First-principles data

LDA predicts that a freestanding sheet of molybdenum ditelluride (MoTe2) (under an in-plane biaxial strain of -1.2%) has a lowest ω_opt(Γ) (< 0 if imaginary) of 119.8 cm-1.
PET-OMAD-S (machine-learned potential) gives gallium nitride (GaN) (+2.4% strain applied along the [1-100] axis) a lowest ω_opt(Γ) (< 0 if imaginary) of 131.7 cm-1.
GGA-PBEsol predicts that MgBe4SSe4 (Imm2) has a lowest ω_opt(Γ) (< 0 if imaginary) of 66.69 cm-1.
GGA-PBE predicts that HgZnTe2 (P3m1) (+0.5% strain applied along the [0001] axis) has a lowest ω_opt(Γ) (< 0 if imaginary) of 18.48 cm-1.
GGA-PBEsol gives Ge3Si (C2/m) (-3% biaxial strain in the (001) plane) a lowest ω_opt(Γ) (< 0 if imaginary) of 38.43 cm-1.
r2SCAN+D3(BJ) gives GeSSe (P3m1) a lowest ω_opt(Γ) (< 0 if imaginary) of 151.8 cm-1.
PET-OMAD-S+D3(BJ) (machine-learned potential) gives GaAlNP (P3m1) (+2% (0001) biaxial strain, out-of-plane dimension fixed) a lowest ω_opt(Γ) (< 0 if imaginary) of 116.2 cm-1.
GGA-PBEsol predicts that KScTi2O6 (P4/mmm) has a lowest ω_opt(Γ) (< 0 if imaginary) of -265.3 cm-1.
PET-OMAD-S (machine-learned potential) predicts that Sc4AlN5 (R-3m) has a lowest ω_opt(Γ) (< 0 if imaginary) of 126.6 cm-1.
GGA-PBE predicts that TaWS8 (P422) has a lowest ω_opt(Γ) (< 0 if imaginary) of -115.6 cm-1.
GGA-PBE predicts that WSiAs (P4/nmm) has a lowest ω_opt(Γ) (< 0 if imaginary) of 111.0 cm-1.
r²SCAN gives hexagonal molybdenum disilicide (biaxially strained by +1% in the (0001) plane) a lowest ω_opt(Γ) (< 0 if imaginary) of 197.9 cm-1.
SevenNet-l3i5 (machine-learned potential) predicts that IrCuAl4 (P4/mmm) has a lowest ω_opt(Γ) (< 0 if imaginary) of -41.27 cm-1.
PET-OMat-S (machine-learned potential) gives K2PtC2 (P-3m1) (+4.5% (11-20) biaxial strain, out-of-plane dimension fixed) a lowest ω_opt(Γ) (< 0 if imaginary) of 41.06 cm-1.
optB88-vdW gives ScInN2 (R-3m) (-4.5% strain applied along the [0001] axis) a lowest ω_opt(Γ) (< 0 if imaginary) of 149.9 cm-1.
SevenNet-l3i5 (machine-learned potential) gives Hf2TaC3 (P-3m1) a lowest ω_opt(Γ) (< 0 if imaginary) of 84.82 cm-1.
PET-OMAD-S (machine-learned potential) gives Al4P2AsSb (Pmm2) a lowest ω_opt(Γ) (< 0 if imaginary) of 69.91 cm-1.
PET-MAD-S 1.6 (machine-learned potential) gives Th2Sn (I4/mcm) a lowest ω_opt(Γ) (< 0 if imaginary) of 38.16 cm-1.
GGA-PBE gives K5NaS3 (P-62m) a lowest ω_opt(Γ) (< 0 if imaginary) of -51.58 cm-1.
r²SCAN gives Pb2SnTiO6 (Pmm2) a lowest ω_opt(Γ) (< 0 if imaginary) of -37.16 cm-1.
PET-MAD-S 1.6 (machine-learned potential) gives fluorite-type cobalt disilicide (Fm-3m) a lowest ω_opt(Γ) (< 0 if imaginary) of 300.3 cm-1.
GGA-PBE predicts that HfSiC2 (R3m) (biaxially strained by +0.75% in the (0001) plane) has a lowest ω_opt(Γ) (< 0 if imaginary) of 134.6 cm-1, a mean electronic dielectric constant ε_∞ of 11.70 and a directionally averaged long-wavelength refractive index of 3.421.
SevenNet-l3i5 (machine-learned potential) gives Lu2ScAlO6 (R-3) a lowest ω_opt(Γ) (< 0 if imaginary) of 105.6 cm-1.
PET-OMAD-S (machine-learned potential) gives NbC (P63/mmc) a lowest ω_opt(Γ) (< 0 if imaginary) of 199.0 cm-1.
MACE-MPA-0 (machine-learned potential) gives RhAuBi4 (I422) a lowest ω_opt(Γ) (< 0 if imaginary) of 19.00 cm-1.
GGA-PBEsol gives InGaSe2 (P4/mmm) a lowest ω_opt(Γ) (< 0 if imaginary) of 52.22 cm-1.
PET-OMAD-S (machine-learned potential) predicts that Sn3Ge7 (R3m) has a lowest ω_opt(Γ) (< 0 if imaginary) of 31.85 cm-1.
SevenNet-l3i5+D3(BJ) (machine-learned potential) predicts that WMoS2Se2 (P3m1) (-2.4% biaxial strain in the (0001) plane) has a lowest ω_opt(Γ) (< 0 if imaginary) of 18.26 cm-1.
PET-OMat-S (machine-learned potential) predicts that rutile germanium dioxide (-0.75% strain applied along the [110] axis) has a lowest ω_opt(Γ) (< 0 if imaginary) of 114.5 cm-1.
LDA gives TiSiO4 (F-43m) a lowest ω_opt(Γ) (< 0 if imaginary) of 15.47 cm-1.
SevenNet-l3i5 (machine-learned potential) gives Pb2TiMnO6 (P4/mmm) a lowest ω_opt(Γ) (< 0 if imaginary) of -107.5 cm-1.
r²SCAN gives AlInN2 (Cm) (+1.5% (001) biaxial strain, out-of-plane dimension fixed) a lowest ω_opt(Γ) (< 0 if imaginary) of 99.76 cm-1, a mean electronic dielectric constant ε_∞ of 5.683 and a directionally averaged long-wavelength refractive index of 2.384.